According to RPBE//rev-vdW-DF2, Al(CH3)3Cl* → Al(CH3)3* + Cl* on Rh(211) (remark: a pose with a barely broken bond is lower; the saddle is mainly another motion than the bond's breaking; further bonds break past the saddle) has an activation energy (Ea) relative to the adsorbed reactant state of 0.06 eV.

According to r²SCAN+rVV10, Cr on free-standing 1L h-BN with a single-ring hexavacancy (at its landing site) (remark: this method missed its lab check) has a distance from the sheet's mid-plane of 0.01 Å.

According to r²SCAN+rVV10, O3 adsorbed on TiN(111) with a full monolayer of O at the next N lattice sites and 1/3 ML H bonded to the O (coverage 1.08 per nm², reacted: split into O (on Ti) and O2 (on Ti), 1 O-O bond opened) (remark: not checked against measurements; an idealized termination; other products may be lower) has an E_ads for reactive adsorption from the gas phase (negative if exothermic) of -7.60 eV.

At the PBE0-D3(BJ)//ωB97X-D3(BJ) level, cleavage of the NbBr4–Br bond in gas-phase NbBr5 (remark: not checked against measurements) shows a 0 K bond dissociation energy of 2.19 eV.

At the RPBE//rev-vdW-DF2 level, the reaction Al(acac)I* → AlI* + acac* on Al-terminated θ-CuAl2(001) (acac: acetylacetonate) (remark: this method puts whole depositions too far uphill; the surface itself rearranges) shows a ΔE_rxn (species adsorbed separately) of 0.40 eV.

According to PBE0-D3(BJ), gaseous MoOBr3 has a permanent dipole moment of 0.82 D, an ε_HOMO of -7.02 eV, a calculated HOMO-LUMO gap of 2.80 eV, an E_ZPE of 15.1 kJ/mol and an entropy S°(T) at T = 298 K of 403 J/(mol K).

At the ωB97M-V/SMD//B3LYP-D4 with no outer waters level, [Cr(HPO4)(H2O)5]⁺ in aqueous solution (octahedral, quartet, ligand bound by 1 phosphoryl O, protonated at phosphoryl O; ligand, in any protonation state: phosphate) shows a Wiberg bond order from Cr to the ligand's phosphoryl O of 0.56, a lowest Cr–OH2 Wiberg bond index of 0.29 and a Cr–H₂O Wiberg bond order (highest value) of 0.38.

At the rev-vdW-DF2 on r²SCAN+rVV10 geometries level, the reaction Si-N + HCl → Si-Cl + H-N of one molecule with one Si-N bond in amorphous SiOCN with 11% H (modelled as Si40O40N18C10H14) (at one 1.72 Å bond picked as typical, with the attacked Si bonded to 2 O and 2 N, and the leaving N to 3 Si at angles of 122° and 127° to the bond) (remark: not checked against measurements; the glass is a bond-switching model) shows an insertion energy of the intact molecule from the gas phase to a site beside the bond in the empty glass of 0.61 eV.

At the DFT (r2SCAN) level, an O atom (bonded to 3 In and 1 Ga; 2.36 Å from the defect) at an O vacancy (charge +2; the missing O was bonded to 3 In and 1 Ga; nearest metals Ga at 1.9 Å, In at 2.3 Å, In at 2.5 Å, In at 2.5 Å and In at 3.4 Å) in amorphous In-Ga oxide (In:Ga = 3:1) (remark: such values missed their lab check; a learned potential made the glass; includes a lasting rearrangement of the glass) shows a ¹⁷O C_Q of -2.87 MHz and an electric-field-gradient (EFG) asymmetry η of 0.19.

According to HISS, interstitial H in amorphous In-Zn-O with an In/Zn atomic ratio of 5/1 (remark: a learned potential made the glass; not checked against measurements; some of its traps are shallow in r2SCAN, and may ionise in a larger cell) has a standard deviation of the (+1/-1) charge transition level over sites of 0.22 eV and a site-to-site variation (standard deviation) of the +1/-1 level, after any energetically favorable hop at each charge of 0.20 eV.

At the scalar-relativistic r²SCAN level, the isolated neutral Nb–I diatomic system (lowest electronic state located, positive if the negative end points away from I) shows a permanent dipole moment (PDM) at R = 0.35 Å of -1.34 D, a permanent dipole moment (PDM) at R = 0.4 Å of -2.73 D, a permanent dipole moment (PDM) at R = 0.45 Å of -3.49 D, a permanent dipole moment (PDM) at R = 0.5 Å of -3.78 D, a permanent dipole moment (PDM) at R = 0.6 Å of -3.91 D and a permanent dipole moment (PDM) at R = 0.7 Å of 2.36 D.

According to r²SCAN+rVV10, a Cl atom (bonded to Si, and to Hf of the surface) of intact adsorbed SiMe3Cl on monoclinic HfO2 (-111) surface after fluorination (18.3 × 10¹⁴ F atoms/cm²) (at a coverage of 0.76/nm²) (remark: the surface is metastable, as it has a lower form; a bond of the surface opens) has an internuclear distance of the chlorine-silicon bond of 2.21 Å, a d(Cl–Hf_surf) of 2.65 Å and a height along the surface normal, measured from the adsorbate-free slab's topmost heavy atom of 0.3 Å.

According to rev-vdW-DF2, adjacent Se vacancies in the same plane of free-standing monolayer 1T-ZrSe2 (remark: depends on the cell's size; not checked against measurements) has a formation energy for q = 0 with μ_Se = E(bulk Se) of 4.64 eV, a formation energy of the neutral defect under Zr-rich conditions of 0.74 eV and a formation energy of the neutral defect under Se-rich conditions of 4.64 eV.

At the ωB97M-V/SMD//B3LYP-D4 with 12 explicit outer waters and a learned potential's vibrations level, the aqueous conversion of [BaF(OH)(H2O)6] (square antiprismatic, singlet) to [BaF(OH)(H2O)4] (trigonal prismatic, singlet) (atom balance closed with H2O(liq)) (remark: not checked against measurements; unsure by about 10 kJ/mol) shows a standard Gibbs free energy change at 25 °C of 14.0 kJ/mol.

At the LAK on r²SCAN geometries level, an O atom (bonded to 1 In, 1 Ga and 2 Zn; 3.29 Å from the defect) at an O vacancy (charge +2; the missing O was bonded to 1 In, 1 Ga and 2 Zn; nearest metals In at 2.2 Å, Zn at 2.6 Å, Zn at 2.8 Å, Ga at 2.9 Å and Zn at 3.0 Å) in amorphous In-Ga-Zn oxide (In:Ga:Zn = 5:1:6) (remark: such values missed their lab check; a learned potential made the glass; the structure isn't a minimum in HSE06; the sign means little, as η is near 1) shows a ¹⁷O C_Q of -3.07 MHz.

At the ωB97X-V level, an intermediate of the gas-phase ligand exchange Ni(tmeda)Cl2 + BH3 → NiH(tmeda)Cl + BH2Cl (triplet, with both the old and the new bonds; tmeda: tetramethylethylenediamine) shows a d(Ni–Cl) for the bond broken by the reaction of 2.35 Å, a Mayer bond order (MBO) of the Ni–Cl bond cleaved during the reaction of 0.50, a d(B–H) for the bond broken by the reaction of 1.26 Å, a Mayer bond order (MBO) of the B–H bond cleaved during the reaction of 0.68, a Ni-H bond distance (bond that forms during the reaction) of 1.79 Å and a Mayer bond order of the Ni–H bond formed in the reaction of 0.28.

At the DD-RSH-CAM level, Cr on Zn's site in ZnInGaO4 (R3m) shows a nearest-neighbour Cr–O distance, charge state +1 of 1.90 Å and a Δr(Cr) from the lattice site, q = +1 of 0.19 Å.

According to hybrid DFT (HSE06), a Sn atom occupying a Si lattice site in beta-Si3N4 (charge -1, spin 1/2, about Cs symmetry, nucleus: Si with 4 N at 1.71 to 1.73 Å, 5.88 Å from the atom with the most spin, mean of 2 alike) (remark: this charge is never the stable one) has a N↑ − N↓ in the atom's Voronoi cell of 0.002 electrons, a s-projected spin magnetization within the atom's PAW sphere of 0.001 electrons and a p contribution to the site's PAW-sphere spin magnetisation of 0.001 electrons.

At the rev-vdW-DF2 level, the reaction Mo(N(CH3)2)3(NH)* → Mo(N(CH3)2)3* + NH* on Mo/N-terminated β-Mo2N(001) (remark: this method puts whole depositions too far uphill) shows a ΔE_rxn (species adsorbed separately) of -0.19 eV.

At the scalar-relativistic r²SCAN level, the isolated neutral Cr–Rh diatomic system (lowest-energy spin-unrestricted solution found) shows an excess of α over β electrons at an interatomic distance of 0.25 Å of 1, an excess of α over β electrons at an interatomic distance of 0.3 Å of 1, an excess of α over β electrons at an interatomic distance of 0.35 Å of 1, an excess of α over β electrons at an interatomic distance of 0.4 Å of 1, an excess of α over β electrons at an interatomic distance of 0.45 Å of 1 and an excess of α over β electrons at an interatomic distance of 0.5 Å of 1.

According to rev-vdW-DF2//r²SCAN+rVV10, the reaction O(surface) + 2 HF(g) → 2 F(surface) + H2O(g) on initially bare α-Al2O3(0001), after replacing 5.1 O per nm² by 2 F each (1.37 nm² cell) (remark: not checked against measurements) has a mean energy of reaction for building up this coverage from zero of -2.43 eV and a ΔEr averaged over the coverage interval starting at 2.9 nm⁻² and ending at this coverage of -2.01 eV.

According to BEEF-vdW on rev-vdW-DF2 geometries, an ordered monolayer of the alkyne C6H10 (R-C≡CH → RCC* + ½ H2, R = butyl) on Ru(0001) (clean surface) (remark: not checked against measurements; a small difference, which magnifies errors) has a ΔE per added molecule (3.97 → 4.54 molecules/nm², ΔE < 0 favorable) of -1.1 eV and a ΔE per added molecule (4.54 → 5.29 molecules/nm², ΔE < 0 favorable) of -2.5 eV.

According to r²SCAN-D4/SMD//B3LYP-D4 with 12 explicit outer waters, the aqueous equilibrium [Hf(O2)(OH)4(H2O)]²⁻ + H2O2 ⇌ [Hf(HO2)(O2)(OH)3(H2O)]²⁻ + H2O (ligand, in any protonation state: peroxide) (remark: not checked against measurements, and ωB97M-V/SMD's mean absolute error on binding constants is 1.8 log units) has a decadic logarithm of Keq at 25 °C of 1.9.

At the RPBE on rescaled r²SCAN geometries level, an added hydrogen atom in amorphous WN (in one cell, at the highest saddle of the easiest endless path, with nearby atoms N 1.27, N 1.33, W 2.01, W 2.25, W 2.52 Å away, without zero-point energy) (remark: not checked against measurements; for H in metallic glasses such barriers are mostly above the measured ones; a learned potential made the glass) shows a per-atom permeation barrier relative to gaseous H2 of 1.38 eV and an activation energy for diffusion Qd of 1.51 eV.